Calculated properties

Calculations on the band of the Si-O stretch of O bonded to Hf and Si (mixed with the Hf-O stretch of O bonded to Hf and Si; one mode per cell) at the reacting site before the step O-HfCl3* + MeNH2 → O-HfCl2(NHMe)* + HCl (earlier: HfCl4 binds at O-H and loses Cl as HCl) on α-cristobalite SiO2(101) with 4.9 single silanols per nm² (1.6 nm² cell) with PBEsol (remark: such values missed their lab check in r2SCAN+rVV10) yield a harmonic vibrational frequency of 1010 cm^-1.